Computed values

Task: estimate the r2SCAN result for Ho6CoPb2 in P-62m, no. 189.
Answer: volume per atom 26.9 Å³/atom

Task: estimate the r2SCAN result for the (111) surface plane of dinickel boride (Ni2B) in I4/mcm, no. 140 (no spin).
Answer: work function φ 4.95 eV

Task: estimate the r²SCAN+rVV10 result for Al2SbAs in I-42d, no. 122.
Answer: incompressibility 66 GPa

Q: What does r²SCAN+rVV10 give for Ag2ZrTeO6 in R-3, no. 148?
A: The incompressibility is 183 GPa.

Task: estimate the PBEsol result for CaAu2Cd5 in Immm.
Answer: E_form -0.31 eV atom⁻¹

Q: What does r²SCAN+rVV10 give for O3-LiMoO2?
A: The volume per atom is 8.8 Å³/atom.

Task: estimate the r2SCAN result for Na4OCl2 in I4/mmm, no. 139.
Answer: volume per atom 19.6 Å³/atom

Q: What does G₀W₀@HSE06 give for SrCu2O3 in Cmmm, no. 65?
A: The minimum direct quasiparticle gap within a single spin channel (G_0W_0, HSE06 starting point) is 4.45 eV, the CBM spin splitting ΔE_CBM (G₀W₀/HSE06) is 0.00 eV, the G0W0 quasiparticle band gap with an HSE06 starting point is 3.90 eV and the valence band edge spin splitting (HSE06+G0W0) is 0.00 eV.

Q: What does r2SCAN give for Cr3GeN in P-421m, no. 113?
A: The incompressibility is 126 GPa.

Q: What does r2SCAN give for La3YMn4Si4 in P4mm, no. 99?
A: The shear modulus G is 46 GPa and the tensile modulus is 112 GPa.

Q: What does r2SCAN give for Ca4ZrN4 in P-1?
A: The net spin moment is 0.00 Bohr magnetons per atom.

Q: What does DD-RSH-CAM with spin-orbit coupling give for LuSnSbO6 in P312, no. 149?
A: The computed energy by which the lowest direct gap exceeds the band gap with the DD-RSH-CAM functional is 0.07 eV.

Task: estimate the r2SCAN result for Cr3B4 in Immm, no. 71.
Answer: E_form -0.38 eV atom⁻¹
Measurements on it find a formation enthalpy of -0.4163 eV/atom (orthorhombic, 298 K).

Task: estimate the r²SCAN+rVV10 result for CaMgPd in Pnma.
Answer: volume per atom 22.1 Å³/atom

Task: estimate the HSE06 result for Cr2TiO5 in Cmcm, no. 63.
Answer: computed direct gap Eg^dir 3.09 eV

Task: estimate the r2SCAN result for YAl7N8 in Cm, no. 8.
Answer: shear modulus G 93 GPa and tensile modulus 240 GPa